Simulation summary

Within r2SCAN, a Pd-for-C substitution in vanadium aluminum carbide (P63/mmc) is found to have a magnetic moment of Pd of 0 μB, a relaxation volume of 20.3 Å³, a shortest Pd-V distance of 2.23 Å and a shortest Pd-Al distance of 2.70 Å.
A Ta interstitial in silicon carbodiimide nitride (Aea2) was studied in DD-RSH-CAM (remark: a lower state may be missing; spin-orbit coupling matters here, and is left out; less sure for a partly filled d or f shell; a charge may not be stable; the carriers may be the host's own; this method missed its lab check), where its transition level above valence band (+4/+3) equals 1.11 eV, its transition level below conduction band (+4/+3) equals 6.35 eV, its transition level above valence band (-3/-4) equals 7.43 eV and its transition level below conduction band (-3/-4) equals 0.03 eV.
The reaction SnCl2(g) → SnCl2* (addition to dangling bonds; the Sn atom bridges the two sites) at the two atoms of one dimer (bare Ge and bare Ge) on H-terminated Ge(001)-(2×1) except at the reaction site (2.56 nm² surface cell) was studied in r²SCAN+rVV10 (remark: not checked against measurements), where its reaction energy (from the separated reactants to the product) equals -1.29 eV.
C on O's site in HfSiO4 (I41/amd) was studied in r2SCAN (remark: this charge state isn't settled), where its distance from the C atom to its nearest neighbour, O (charge +1) equals 1.59 Å and its displacement of the C atom from the lattice site (charge +1) equals 0.77 Å.
Within G0W0@ωB97X-D3(BJ)//ωB97X-D3(BJ), gaseous Co(CO)2 (name: dicarbonylcobalt) (remark: not checked against measurements) is found to have a binding energy of occupied level 7 (counted from the highest, with levels of like energy grouped) of 14.6 eV, a binding energy of occupied level 8 (counted from the highest, with levels of like energy grouped) of 16.2 eV, a binding energy of occupied level 9 (counted from the highest, with levels of like energy grouped) of 16.2 eV, a binding energy of occupied level 10 (counted from the highest, with levels of like energy grouped) of 19.2 eV and a binding energy of occupied level 11 (counted from the highest, with levels of like energy grouped) of 35.3 eV.
Within HSE06 on r²SCAN geometries, an O atom (bonded to 1 In, 1 Ga and 1 Zn at 1.81 to 2.17 Å) in amorphous InGaZnO_x (In/Ga/Zn molar ratio 1/1/4) (quenched sample no. 5, free of defects) (remark: such values missed their lab check; a learned potential made the glass) is found to have a quadrupole coupling C_Q of ¹⁷O of 4.87 MHz.
Ni_3 on clean TiC(100) was studied in r²SCAN+rVV10 (remark: this method missed its lab check; reactions weren't searched for, so a lower one may exist), where its energy of a form that breaks surface bonds, relative to the lowest intact form equals 0.01 eV.
One impact of a neutral 25 eV Br atom on bare Si(100), with buckled dimers (p(2×2)) (incident along the normal, on a line that passes 1.79 Å from Si at the top and 0.84 Å from Si 1.4 Å below the top, slab at 0 K) was studied in PBEsol molecular dynamics (remark: not checked against measurements; one trajectory, not a mean), where its relaxed depth of the Br that stays (below the host's highest atom, negative above it) equals 2.2 Å, its number of the slab's bonds left broken (between the atoms that remain, after relaxing) equals 11 and its number of new bonds in the slab (between the atoms that remain, after relaxing) equals 22.
Within r2SCAN, an O atom (bonded to 2 Ga and 1 Zn; 3.95 Å from the defect) at an O vacancy (charge +2; the missing O was bonded to 1 In, 1 Ga and 1 Zn; nearest metals Zn at 1.7 Å, Ga at 1.9 Å, In at 2.3 Å, Ga at 3.5 Å and Ga at 3.8 Å) in amorphous InGaZnO_x (In/Ga/Zn molar ratio 2/3/1) (remark: such values missed their lab check; a learned potential made the glass) is found to have a quadrupole coupling C_Q of ¹⁷O of 4.28 MHz and a field-gradient asymmetry η of 0.67.
Within RPBE//rev-vdW-DF2, the reaction Ru(acac)3* → Ru(CH3C(O)CC(CH3)O)(acac)2* + H* on Al-terminated RuAl(100) precovered with 4.3 C2H5 per nm² (1.61 nm² cell, acac: acetylacetonate) is found to have an energy of the transition state relative to the gas-phase reactant of 6.37 eV and an energy of the transition state less that on the clean surface, both relative to the gas of 4.21 eV.
Within PBEsol, the (320) surface of rhodium metal (Fm-3m) (vicinal to (110), no surface reconstruction) (remark: not checked against measurements) is found to have a work function of 4.66 eV. As measured, Rh (fcc, Fm-3m) has a work function of 4.8 eV (photoelectric).
A C atom (in a molecule with no bond to the surface; bonded to 2 H and 2 C) of intact adsorbed (3-aminopropyl)triethoxysilane on α-cristobalite SiO2 (101) with a trimethylsiloxy grafting density of 2.4 nm⁻² and a surface OH density of 2.4 nm⁻² (adsorbate coverage of 0.61 per nm²) was studied in PBEsol ΔSCF on r²SCAN+rVV10 geometries (remark: its lab check passed, but had no case like this; one of several forms of this termination), where its core-level C 1s binding energy (from the vacuum level of the adsorbate-free surface, calibrated to one measured line) equals 289.71 eV.
cubic (zinc blende) AlN with 18.8 cation% substitutional Mg and compensating N vacancies (6.25% of N sites) (zero pressure, one Al39Mg9N45 SQS) was studied in PBEsol (remark: not checked against measurements), where its energy relative to the wurtzite phase equals 98.7 meV per formula unit.
Within TASK, N-on-O substitution close to the Al2O3/GaN(0001) heterointerface (interface 1: amorphous Al2O3 on the (0001) Ga-terminated face of GaN, site 1.1 Å into the Al2O3, bonded to 2 Al + 1 Ga) (remark: one site in one model; the same calculation in HSE06 missed its lab check) is found to have a transition level above valence band of GaN (0/-1) of 1.02 eV.
HfO2 + 12.5 at.% Al (cation basis), orthorhombic Pbca, antipolar, with 3.12% of O sites empty to balance the dopant charge (epitaxially strained to the (111) plane of the polar phase at +2% biaxial strain, in its own lowest-energy orientation, single Hf28Al4O62 SQS) was studied in r²SCAN+rVV10, where its mean Bader charge of Al equals 2.59 e, its mean Bader charge of Hf equals 2.72 e and its mean Bader charge of O equals -1.40 e.
Within r2SCAN, an In-for-Ga substitution complexed with a B-for-Ga substitution in gallium nitride (charge 0, C1 symmetry, local vibrational mode: the 6th highest of 7 found about its light atoms, in a phonon gap) (remark: its lab check passed, but had no case like this; the defect has a further local mode, which wasn't calculated) is found to have an isotope shift of the harmonic wavenumber (¹⁰B in place of ¹¹B at the defect's B) of 4.6 cm-1.